Calculated properties

Within an optimally tuned hybrid with spin-orbit coupling, InGeSe3 [P-31m] is found to have a theoretical band gap of 1.55 eV. In experiments on WO3 (P21/c), the band gap is 2.8 eV (approximate). Within HSE06+D3, WO3 (tungstia) [Pnma] is found to have a theoretical band gap of 2.69 eV. Within DD-r2SCANH with spin-orbit coupling, Sr2Ca3Si2N6 [C2/c] is found to have a theoretical band gap of 3.65 eV. Within r2SCAN, Re2MoC [P3m1] is found to have a theoretical band gap of 0.00 eV.